First-principles data

When the reaction Ta-O + HF → Ta-F + H-O of one molecule with one Ta-O bond in a-Ta2O5 (attack at the Ta of one TaO6 unit, 1.9 Å bond taken as typical, leaving O shared by 3 Ta at 125° and 140° to this bond) is calculated with PBE0-D3(BJ) on r²SCAN+rVV10 geometries (remark: the same calculation in r2SCAN+rVV10 missed its lab check on reaction energies; a learned potential made the glass; the search is unsure in glasses with a metal; the molecule splits at another bond first; the attacked bond doesn't fully break), the energy change on reaction, starting from the free gas and the gas-free glass (negative when favoured) is 0.65 eV. When the reaction N-H* + SiH3Cl → N-SiH3* + HCl on amorphous Si3N4 with surface densities of 4.3 NH2 and 4.3 NH per nm² (supercell area of 1.16 nm²) is calculated with r²SCAN+rVV10 (remark: not checked against measurements; its edge-sharing tetrahedra may be unusually reactive; one patch of a glass that a learned potential made; the adsorbed by-product has given its proton to another atom; the slab has a lower form), the reaction energy with the products still adsorbed, referenced to the separated reactants is -0.91 eV and the energy required to desorb the gaseous product is 1.12 eV. When the reaction Hf(NEtMe)4 → HfC12H32N4(H)* (in which the surface's O-H bond parts, with what it took from the surface in brackets; Hf(NEtMe)4 = tetrakis(ethylmethylamido)hafnium) on amorphous Al2O3 with 7.2 OH per 100 Å² of surface (supercell area of 2.22 nm²) is calculated with rev-vdW-DF2//r²SCAN+rVV10 (remark: not checked against measurements; one patch of a glass that a learned potential made; the slab has a lower form), the reaction energy with the products still adsorbed, referenced to the separated reactants is -2.17 eV. We ran RPBE//rev-vdW-DF2 on the reaction Mo(Cp)* → Mo(cyclo[CCHCHCHCH])* + H* on Mo(111) (remark: this method puts whole depositions too far uphill) and found that its reaction energy at infinite separation of the adsorbed species is 0.67 eV. When Zn(C2H5)* dissociation into Zn* and C2H5* on Ir(111) is calculated with optB88-vdW//rev-vdW-DF2 (remark: this method puts whole depositions too far uphill), the reaction energy at infinite separation of the adsorbed species is -0.20 eV. When the decomposition HCN* → CH* + N* over Si-terminated PtSi(011), indexed with b < a < c is calculated with r²SCAN+rVV10//rev-vdW-DF2 (remark: not checked against measurements; the surface itself rearranges), the reaction energy at infinite separation of the adsorbed species is 1.45 eV. When the reaction SiBr3N(CH3)2* → SiBr2N(CH3)2* + Br* on Si-terminated tetragonal MoSi2(112) is calculated with r²SCAN+rVV10//rev-vdW-DF2 (remark: not checked against measurements), the reaction energy at infinite separation of the adsorbed species is -1.64 eV. We ran rev-vdW-DF2 on the reaction CH2NH2* → CH2* + NH2* on Al/Sc-terminated Al3Sc(111) (remark: not checked against measurements) and found that its reaction energy at infinite separation of the adsorbed species is -1.08 eV. When dissociation of adsorbed SiH3I into adsorbed SiH3 and an adsorbed I atom on Ni-terminated δ-Ni2Si(100) (axes b < a < c) is calculated with r²SCAN+rVV10//rev-vdW-DF2 (remark: not checked against measurements), the reaction energy at infinite separation of the adsorbed species is -1.03 eV. When breakdown of CHCC already adsorbed on Co/Si-terminated CoSi(100) into CH* and C2* is calculated with RPBE//rev-vdW-DF2 (remark: not checked against measurements), the reaction energy at infinite separation of the adsorbed species is 0.55 eV. We ran rev-vdW-DF2 on the decomposition of surface-bound NiHCl to surface-bound NiCl and hydrogen adatom on Ni(111) (remark: this method puts whole depositions too far uphill) and found that its reaction energy at infinite separation of the adsorbed species is 0.14 eV. When the reaction Ta(CH3)3Cl2* + H* → Ta(CH3)2Cl2* + CH4* on Al-terminated Al3Ta(110) is calculated with rev-vdW-DF2 (remark: this method puts whole depositions too far uphill; an adsorbed state has a lower form, perhaps behind a barrier), the reaction energy at infinite separation of the adsorbed species is -2.41 eV. When the elementary step CH2C(C)C(C)CH2O* + O* → CH2C(C)C(C)CHO* + OH* on Ru(0001) is calculated with RPBE//rev-vdW-DF2 (remark: not checked against measurements), the reaction energy at infinite separation of the adsorbed species is 0.45 eV. We ran RPBE//r²SCAN+rVV10 on the reaction C2H5* → H* + C2H4(g) (β-hydride elimination; the group's β H atom goes to a surface Si atom that is two bonds from its site) at the two atoms of one dimer (Si-C2H5 and Si-H) on otherwise clean Si(001)-2×1 (2.36 nm² cell) (remark: not checked against measurements; a state with two lone dangling bonds may have a lower, spin-polarized form) and found that its ΔE_rxn (separated products) is 1.48 eV, its reaction energy to the adsorbed products, before desorption is 1.34 eV and its energy of desorption of the gaseous product is 0.14 eV. We ran optB88-vdW//rev-vdW-DF2 on the splitting of a C6 chain into 2 CCC units (all species adsorbed) on the silicon-terminated (10-12) face of NbSi2 (chain-C6: a chain of bare carbon atoms) (remark: not checked against measurements; the surface itself rearranges) and found that its reaction energy at infinite separation of the adsorbed species is -0.49 eV. When the etch step (*O)3Zr(OH) + HCl(g) → (*O)3ZrCl + H2O(g) (HCl replacing OH; Zr in place of the reacting Si atom) on α-cristobalite SiO2(101) with 4.9 single silanols per nm² (1.63 nm² cell) is calculated with HSE06-D3(BJ)//r²SCAN+rVV10 with a ωB97M-V cluster correction (remark: not checked against measurements), the reaction energy from separated reactants to separated products is -0.41 eV, the energy of reaction from infinitely separated reactants to surface-bound products prior to desorption is -0.99 eV and the desorption energy E_des of the volatile product is 0.58 eV.